Calculated properties

At the PBEsol on HSE06 geometries level, interstitial Pt in 4H-SiC (P63mc) (4H polytype, charge +1, spin 1/2, about C1 symmetry, nucleus: Pt with 3 C at 1.93 to 2.18 Å and 4 Si at 2.14 to 2.53 Å, part of the defect, 1.93 Å from the atom with the most spin) shows a Voronoi atomic spin population ρ of 0.139 electrons.
According to r²SCAN on HSE06 geometries, a N–N defect pair (N_O–N_O) in tetragonal rutile tin(IV) oxide (charge 0, spin 1, about C2h symmetry, nucleus: Sn with 5 O at 2.04 to 2.08 Å and 1 N at 2.11 Å, 2.11 Å from the atom with the most spin, mean of 4 alike) has a Voronoi atomic spin population ρ of -0.007 electrons.
At the PBEsol on HSE06 geometries level, a vacancy–Sn defect pair (Va_Ga–Sn_Ga) in wurtzite gallium mononitride (P63mc) (charge 0, spin 1, about Cs symmetry, nucleus: Sn with 4 N at 1.98 to 2.11 Å, part of the defect, 4.62 Å from the atom with the most spin) shows a Voronoi atomic spin population ρ of 0.002 electrons.
According to HSE06, an Os-on-Zr substitution in monoclinic zirconium(IV) oxide (charge 0, spin 1, about C1 symmetry, nucleus: Zr with 7 O at 2.06 to 2.33 Å, 3.36 Å from the atom with the most spin) has a Voronoi atomic spin population ρ of 0.002 electrons, an integrated s spin density inside the atomic PAW sphere of 0.003 electrons, a p contribution to the site's PAW-sphere spin magnetisation of 0.001 electrons and an integrated d spin density inside the atomic PAW sphere of 0.001 electrons.